With r²SCAN+rVV10 with HSE06 band edges, we obtain for GaSb(110) (F-43m) on AlF3(11-20) (R-3c) a valence offset (film less substrate) of 7.73 eV and a conduction offset (film less substrate) of -2.40 eV. With r²SCAN+rVV10 with HSE06 band edges, we obtain for Pbam PbZrO3(100) on I-42d CuGaTe2(110) a valence offset (film less substrate) of -1.37 eV and a conduction offset (film less substrate) of 0.96 eV. With r²SCAN+rVV10 with HSE06 band edges, we obtain for InGaAs2(112) (P-4m2) [zincblende (110)] on CsPbBr3(110) (Pm-3m) a valence offset (film less substrate) of 0.53 eV. With r²SCAN+rVV10 with HSE06 band edges, we obtain for CaGa4O7(20-1) (C2/c) on MgCO3(10-14) (R-3c) a valence offset (film less substrate) of 0.96 eV and a conduction offset (film less substrate) of -1.71 eV. Calculations on I4/mmm Sr2TiO4(110) on P21/c La2SiO5(100) with r²SCAN+rVV10 with HSE06 band edges yield a valence offset (film less substrate) of 0.80 eV and a conduction offset (film less substrate) of -1.90 eV. With r²SCAN+rVV10 with HSE06 band edges, we obtain for HgCdO2(11-1) (C2/m) on MgF2(100) (P42/mnm) a valence offset (film less substrate) of 4.27 eV and a conduction offset (film less substrate) of -3.51 eV. Calculations on Ga2AsP(001) (P-4m2) [zincblende (100)] on ZnSiAs2(100) (I-42d), lattice match 4 with r²SCAN+rVV10 (remark: not checked against measurements) yield a valence offset (film less substrate) of -0.08 eV and a conduction offset (film less substrate) of -0.02 eV. Measurements on the interface of AlSb with InAs find a conduction band offset of 1.35 eV (AlSb's edge is the higher, 300 K). Measurements on the interface of InAs with AlSb find a valence band offset of 0.11 eV (AlSb's edge is the higher, 300 K). Calculations on InAs(111)A (F-43m) on AlSb(111)B (F-43m), lattice match 3 with DFT-HSE06 (remark: not checked against measurements) yield a valence offset (film less substrate) of -0.21 eV and a conduction offset (film less substrate) of -1.48 eV. Calculations on BeO2H2(001) (P212121) on BAsO4(100) (I-4) with r²SCAN+rVV10 with HSE06 band edges yield a valence offset (film less substrate) of 0.32 eV and a conduction offset (film less substrate) of 1.18 eV. With r²SCAN+rVV10 with HSE06 band edges, we obtain for IrAs3(110) (Im-3) on AgInSe2(110) (I-42d) a valence offset (film less substrate) of 1.38 eV and a conduction offset (film less substrate) of 1.23 eV. With r²SCAN+rVV10 with HSE06 band edges, we obtain for MgTiO3(10-14) (R-3) on ZrO2(110) (Pca21) a valence offset (film less substrate) of -0.73 eV and a conduction offset (film less substrate) of -0.96 eV. With r²SCAN+rVV10 with HSE06 band edges, we obtain for ZnGeP2(110) (I-42d) on AgAlS2(110) (I-42d) (remark: this method missed its lab check) a valence offset (film less substrate) of 1.05 eV and a conduction offset (film less substrate) of -0.28 eV. Calculations on WS2(0001) (P63/mmc) on SrNiF6(11-20) (R-3m) with r²SCAN+rVV10 with HSE06 band edges yield a valence offset (film less substrate) of 3.11 eV and a conduction offset (film less substrate) of 0.78 eV. With r²SCAN+rVV10 with HSE06 band edges, we obtain for I41/amd ZrSiO4(100) on F-43m GaSb(110) a valence offset (film less substrate) of -4.63 eV and a conduction offset (film less substrate) of 1.25 eV. With r²SCAN+rVV10 with HSE06 band edges, we obtain for SrZrO3(110) (Pm-3m) on BaBiO3(10-1) (C2/m) a valence offset (film less substrate) of -2.00 eV and a conduction offset (film less substrate) of 2.26 eV. With r²SCAN+rVV10 with HSE06 band edges, we obtain for CaS(100) (Fm-3m) on CdSiAs2(110) (I-42d) a valence offset (film less substrate) of -1.76 eV and a conduction offset (film less substrate) of 0.19 eV. With r²SCAN+rVV10 with HSE06 band edges, we obtain for BaSrTi2O6(100) (I4mm) [perovskite (110)] on CaSnO3(10-14) (R-3) a valence offset (film less substrate) of 0.42 eV and a conduction offset (film less substrate) of -1.07 eV. Calculations on Ibam SiSe2(010) on Pnma MoO3(100) with r²SCAN+rVV10 with HSE06 band edges yield a valence offset (film less substrate) of 2.56 eV and a conduction offset (film less substrate) of 2.02 eV. With r²SCAN+rVV10 with HSE06 band edges, we obtain for BaZnO2(0001) (P3121) on Ba3Nb2O8(0001) (R-3m) a valence offset (film less substrate) of 2.05 eV and a conduction offset (film less substrate) of -0.16 eV. With r²SCAN+rVV10, we obtain for Fd-3m Si(110) on P-4m2 InGaP2(112) [zincblende (110)], fit 2 (remark: not checked against measurements) a valence offset (film less substrate) of 0.03 eV and a conduction offset (film less substrate) of -0.60 eV. Calculations on PbTiO3(110) (Pm-3m) on InGaN2(100) (Pmc21) [wurtzite (11-20)] with r²SCAN+rVV10 with HSE06 band edges yield a valence offset (film less substrate) of -0.84 eV and a conduction offset (film less substrate) of 0.28 eV. Calculations on SiO2(001) (P43212) on LuN(100) (Fm-3m) with r²SCAN+rVV10 with HSE06 band edges yield a valence offset (film less substrate) of -4.53 eV and a conduction offset (film less substrate) of 2.00 eV. With r²SCAN+rVV10 with HSE06 band edges, we obtain for Ba3As2O8(01-12) (R-3m) on ZnSe(110) (F-43m) a valence offset (film less substrate) of -2.85 eV and a conduction offset (film less substrate) of 1.08 eV. With r²SCAN+rVV10 with HSE06 band edges, we obtain for NbFeSb(110) (F-43m) on LaOF(100) (P4/nmm) a valence offset (film less substrate) of 3.35 eV and a conduction offset (film less substrate) of -1.79 eV. Calculations on AgLaOS(001) (P4/nmm) on Ga2AsP(100) (P-4m2) [zincblende (110)] with r²SCAN+rVV10 with HSE06 band edges yield a valence offset (film less substrate) of -0.26 eV and a conduction offset (film less substrate) of 0.37 eV. Calculations on Sc2O2S(0001) (P63/mmc) on Li3TaO4(001) (C2/c) with r²SCAN+rVV10 with HSE06 band edges yield a valence offset (film less substrate) of 1.83 eV and a conduction offset (film less substrate) of -1.09 eV. With r²SCAN+rVV10 with HSE06 band edges, we obtain for CuBr(110) (F-43m) on Ga2AsP(112) (P-4m2) [zincblende (110)], lattice match 2 (remark: not checked against measurements) a valence offset (film less substrate) of -0.47 eV and a conduction offset (film less substrate) of -0.05 eV. With r²SCAN+rVV10 with HSE06 band edges, we obtain for As2SO6(001) (P21212) on Te(10-10) (P3121) a valence offset (film less substrate) of -3.24 eV and a conduction offset (film less substrate) of 2.07 eV. With r²SCAN+rVV10 with HSE06 band edges, we obtain for P63mc PbI2(0001) [4H polytype] on F-43m AlAs(110) a valence offset (film less substrate) of -0.92 eV. With r²SCAN+rVV10 with dielectric-dependent hybrid r²SCAN band edges, we obtain for AlGaAs2(100) (P-4m2) [zincblende (110)] on AlP(110) (F-43m) (remark: not checked against measurements) a valence offset (film less substrate) of 0.96 eV and a conduction offset (film less substrate) of 0.27 eV. Calculations on SnSe(010) (Cmcm) on Pb2ZrTiO6(110) (I4mm) [perovskite (100)] with r²SCAN+rVV10 with HSE06 band edges yield a valence offset (film less substrate) of 1.83 eV. With DFT-HSE06, we obtain for SiGe(110) (F-43m) on ZnGeAs2(110) (I-42d) (remark: not checked against measurements) a valence offset (film less substrate) of 0.21 eV and a conduction offset (film less substrate) of 0.19 eV.